formula, symmetry, system, method, remark, result
gaseous tris(tert-butyl)gallium (Ga(tBu)3), -, "Ga atom (bonded to 3 C), single molecule in vacuum", PBEsol ΔSCF on r²SCAN+rVV10 geometries, "its lab check passed, but lacked some of these elements", Ga 2p3/2 binding energy shift relative to Ga bonded to 3 C in gas-phase trimethylgallium -0.70 eV
3C-CSi, -, "La at the C position (LaC), charge state +3, off-center La, free-carrier scattering neglected, defect concentration 1×10²⁰ cm⁻³", PBEsol (partly with r²SCAN force constants) + T-matrix and Boltzmann transport, "the same calculation in r2SCAN missed its lab check on dopants that give free carriers; the defect's scattering is probably a little low; from a small supercell, whose images affect the defect strongly", mean defect scattering rate of 2 THz phonons 5.8 ns⁻¹; mean defect scattering rate of 3 THz phonons 590 ns⁻¹; mean defect scattering rate of 4 THz phonons 270 ns⁻¹; mean defect scattering rate of 6 THz phonons 140 ns⁻¹; mean defect scattering rate of 8 THz phonons 210 ns⁻¹; mean defect scattering rate of 12 THz phonons 220 ns⁻¹
monoclinic ZrO2, P21/c, "Si on O's site, on the 4e site with 3 Zr + 1 O neighbours at a mean 2.21 Å", r²SCAN with HSE06 band edges, the host's gap may be too narrow; the carriers probably lie mostly on the host's atoms, (0/2-) thermodynamic transition level above the valence band edge 4.51 eV; (0/2-) thermodynamic transition level below the conduction band edge 0.70 eV
amorphous InGaZnO4 (cooled at 270 K/ps), -, "O atom (bonded to 2 In and 2 Zn; 3.59 Å from the defect) at an O vacancy holding one H (charge -1; as H on metal; the missing O was bonded to 1 In, 1 Ga and 1 Zn; nearest metals Zn at 1.6 Å, In at 2.0 Å, Ga at 2.5 Å, Zn at 3.1 Å and Zn at 3.5 Å)", DFT (r2SCAN), "such values missed their lab check; a learned potential made the glass; it may ionize in a larger cell; metals trap two of the electrons, and in HSE06 such forms are almost never as stable as charge +1; includes a lasting rearrangement of the glass", ¹⁷O C_Q 1.42 MHz; asymmetry ηQ of the quadrupole coupling tensor 0.55
"Ge–Lu pair (neutral atoms, isolated)", -, "energies in the center-of-mass system, classical scattering by the repulsive branch of the lowest state identified", scalar-relativistic ωB97M-V, not checked against measurements, transport cross section at 100 eV 4.55 Å²; transport cross section at 300 eV 2.90 Å²; transport cross section at 1000 eV 1.64 Å²; transport cross section at 3000 eV 0.922 Å²
polar o-phase of Hf0.5Zr0.5O2 (Pca2₁), -, "(111) film, -1% epitaxial strain, one Hf16Zr16O64 SQS supercell", DFT (r2SCAN), not checked against measurements, "one third of the trace of the static dielectric tensor at fixed strain 22.8; static dielectric constant normal to the film at fixed strain 23.7; mean optical dielectric constant 4.88; low-frequency dielectric constant along [100], the long axis, at constant strain 19.9; κ along b (static, fixed strain) 24.8; static relative permittivity εr along the polar c-axis at constant strain 23.8"
amorphous Si3N4 with 4.3 NH2 and 4.3 NH per nm², -, "tetrakis(dimethylamido)hafnium adsorbed on a full inhibitor layer of methanesulfonic acid (bound by MeSO3H + NH2* → CH3SO3* + NH3; 3.4 per nm²), less one molecule per cell,, 1.16 nm² cell", optB88-vdW//r²SCAN+rVV10, not checked against measurements; one patch of a glass that a learned potential made; the slab has a lower form, "adsorption energy for molecular (undissociated) adsorption, negative if favourable -1.21 eV"
non-crystalline GaF3, -, "reaction Ga* + 3 F* + 2 Al(CH3)3(g) → Ga vacancy + GaF(CH3)2(g) + 2 AlF(CH3)2(g) at a top Ga atom (originally bonded to 5 F), periodic surface cell, 1.39 nm² in area", HSE06-D3(BJ)//r²SCAN+rVV10, r2SCAN+rVV10 missed its lab check on which materials etch; one site of one small amorphous model, ΔE_overall per atom removed 0.12 eV